Calculations on IrRh₃(100) (I4/mmm, No. 139) (3.8 Å film) with HSE06 hybrid DFT yield a calculated bandgap energy of 0.00 eV.
With GGA-PBEsol, we obtain for a neutral Cu interstitial in YNiCuSi2 (I-4m2) (25-atom cell) a density of states within about 0.4 eV of the Fermi energy of 0.378 states/eV per atom.